With r2SCAN, from the optical spectrum, we obtain for MgPtSi (Pnma, orthorhombic) an intraband plasma frequency of 5.15 eV. Calculations on Ti2CH2 (P-3m1, trigonal) with r²SCAN yield a r2SCAN square-wire resistivity ρ (w = 8 nm, T = 300 K, any SOC correction included) of 37.1 uOhm cm, a Drude relaxation time at 300 K (r2SCAN, with any spin-orbit correction) of 31.6 fs, an electron-phonon resistivity at 77 K in the Ziman approximation of 0.88 uOhm cm, an ωp (r2SCAN + SOC correction, if any) of 3.46 eV, a phonon-limited TCR at 300 K (r2SCAN, including any SOC correction) of 0.482 % per K and a r2SCAN electrical resistivity anisotropy ratio (max/min, including any SOC correction) of 1.01. Calculations on the selenious anhydride (010) surface (Pna2_1, orthorhombic) with r2SCAN+rVV10 yield a surface formation energy of 0.3 J m-2. Calculations on Mg3Ga2P4 (I-42m, tetragonal) with r²SCAN yield a volume of 21 Å3/atom.